First-principles data

InAgSc₂ (Fm3̄m); HSE06; softest optical mode frequency at q = 0 (negative if unstable) 75.12 cm^-1
Cu₆TeSe₆ (R3̄m); PBEsol; softest optical mode frequency at q = 0 (negative if unstable) 44.71 cm^-1
ZnAg₂ (I4/mmm), biaxial ε_∥ = +1.2%, (100) plane; HSE12s; softest optical mode frequency at q = 0 (negative if unstable) 83.22 cm^-1
PbSr₄Te₅ (I4/m); PBEsol; softest optical mode frequency at q = 0 (negative if unstable) 31.41 cm^-1; average high-frequency dielectric constant 8.040; directionally averaged long-wavelength refractive index 2.836; birefringence (n_e − n_o) 0.305